First-principles data

Crystal, Space group, Case, Theory, Remark, Result
4H-silicon carbide, "P63mc, #186", "Be_{C}, 4H polytype, charge +1, spin 3/2, on the quasi-cubic site of C, about C3v symmetry, nucleus: Si with 4 C at 1.87 to 1.90 Å, 4.76 Å from the atom with the most spin, mean of 3 alike", DFT-HSE06, this charge is never the stable one, N↑ − N↓ in the atom's Voronoi cell 0.016 electrons; net s-electron spin within the atom's projector augmented-wave sphere 0.002 electrons; p-projected spin magnetization within the atom's PAW sphere 0.008 electrons; integrated d spin density inside the atomic PAW sphere 0.002 electrons
diamond-cubic Ge, Fd-3m, "S on Ge's site next to interstitial F, at the measured lattice, charge +1, C3v symmetry", DFT-r2SCAN, the cell may be too small, length of the F–Ge bond at the defect center in a supercell of 64 lattice sites with single-k-point sampling 1.895 Å; mean S–Ge distance over 3 neighbors of the defect S atom in a 64-site cell with one k-point 2.454 Å; total spin magnetic moment 0 μB
product complex of the gas-phase ligand exchange MoCp2Cl2 + Al(CH3)3 → Mo(CH3)Cp2Cl + Al(CH3)2Cl, -, 2S+1 = 1, PBE0-D3(BJ)//ωB97X-D3(BJ), not checked against measurements; spin-contaminated, enthalpy relative to the separated reactants at 298 K -162.5 kJ/mol
"SiH3SiH2/NiSi(010) (Ni/Si-terminated, axis convention b < a < c)", -, -, optB88-vdW//rev-vdW-DF2, the same calculation in rev-vdW-DF2 missed its lab check, "formation energy (reference species: SiH4(g), H2(g)) -1.37 eV"
Co(acac)2 adsorbed on Si-terminated CoSi2(111) precovered with 5.4 Cl per nm², -, "1.49 nm² cell, acac: acetylacetonate", RPBE//rev-vdW-DF2, the same calculation in rev-vdW-DF2 missed its lab check on clean surfaces, "surface binding energy of the adsorbate, E_b (negative if bound) 0.06 eV"
single Au atom adsorbed on the Pt(111) surface at a biaxial tensile strain of 3%, -, -, r²SCAN+rVV10, not checked against measurements; the slab's magnetism may be an artefact, "E_d (hopping, easiest direction) 0.270 eV"
ZnO in the NaCl (B1) structure containing 25% sodium and 25% aluminum on the metal sites, -, "unstressed, disorder represented by a single Zn24Na12Al12O48 quasirandom cell", r²SCAN+rVV10, -, volume per cation site 19.14 Å3
trimolybdenum silicide, "Pm-3n, #223", argon diffusing interstitially, DFT-r2SCAN, "not checked against measurements; the small cell strains the interstitial, raising its energy", 3D migration energy barrier E_m without zero-point correction 0.36 eV; ZPE-corrected migration barrier for 3D diffusion 0.34 eV
low-density a-InGaZnO4 (ρ = 5.53 g/cm³), -, "Ga atom (bonded to 5 O; 2.86 Å from the defect) at interstitial H (charge +1; as a hydroxyl; nearest metals Ga at 2.3 Å, Zn at 2.4 Å, Zn at 2.5 Å, Zn at 2.5 Å and Ga at 2.9 Å)", HSE06 on r²SCAN geometries, such values missed their lab check; a learned potential made the glass, C_Q (e²qQ/h) of ⁷¹Ga -18.5 MHz
one Ag interstitial in organosilicate glass (SiCOH) with one CH3 per Si, -, "charge state +1, averaged over cells", DFT-r2SCAN, not checked against measurements; the glass is a bond-switching model; a lower path may be missing, migration barrier over 10 Å from the lowest-energy site 0.71 eV
diamond cubic silicon, "Fd-3m, #227", "(As_{Si} + Se_{Si}) complex, charge 0, spin 1/2, about C3v symmetry, nucleus: Si with 4 Si at 2.35 to 2.36 Å, 3.86 Å from the atom with the most spin, mean of 3 alike", r²SCAN on HSE06 geometries, probably depends on the cell's size; the isotropic part lacks core polarization, isotropic hyperfine constant a(²⁹Si) -15.6 MHz; axial component b of the ²⁹Si hyperfine tensor (A∥ = a + 2b) -0.83 MHz
β-Si3N4(0001) terminated with 6.0 NH2 and 6.0 NH groups per nm², -, "reaction N-H* + BMe3 → N-BMe2* + CH4 (first ligand exchange), simulation cell of area 1.50 nm²", transition-state theory on rev-vdW-DF2//r²SCAN+rVV10, r2SCAN+rVV10 missed its lab check on barriers, "log10 of the reaction rate per free site (s⁻¹) from the gas phase at 1 Torr and 100 °C -9.3; log10 of the reaction rate per free site (s⁻¹) from the gas phase at 1 Torr and 200 °C -7.5; log10 of the reaction rate per free site (s⁻¹) from the gas phase at 1 Torr and 300 °C -6.3; log10 of the reaction rate per free site (s⁻¹) from the gas phase at 1 Torr and 400 °C -5.4; log10 k for the surface reaction of the adsorbed reactant (k in s⁻¹, 100 °C) -5.1; log10 k for the surface reaction of the adsorbed reactant (k in s⁻¹, 200 °C) -1.2"
"hydroxylated α-Al2O3(0001), with 15.3 bridging OH per nm²", -, "reaction O-H* + Ga2Cl6 → O-Ga2Cl5* + HCl (first ligand exchange), 1.37 nm² cell", HSE06-D3(BJ)//r²SCAN+rVV10, not checked against measurements, "reaction energy from separated reactants to separated products, best site found -1.96 eV"
In2O3 (Ia-3) with S on 1.04% of the O sites (4.8×10²⁰ cm⁻³), -, "periodic array of neutral dopants, at the undoped r2SCAN lattice, no spin-orbit coupling", LAK on r²SCAN geometries, not checked against measurements, host-band free-carrier count per dopant 0.00
Al7BN8, "Cm, #8", "K_{Al}, ordered alloy, Wyckoff position 4b, coordinated by 4 N at an average distance of 1.90 Å", DD-RSH-CAM, -, K–N nearest-neighbour bond length for charge -2 2.34 Å; off-center displacement of K (charge state -2) 0.30 Å
V_O near the orthorhombic Hf0.5Zr0.5O2(100)/amorphous Al2O3 interface, -, "0.8 Å into the orthorhombic Hf0.5Zr0.5O2 from interface 1, total charge +1, reaction: H in the O vacancy → the vacancy + H on a nearby anion", HISS, one path at one site in one model; the products have a lower arrangement; not checked against measurements, "reaction energy, ΔE 3.34 eV"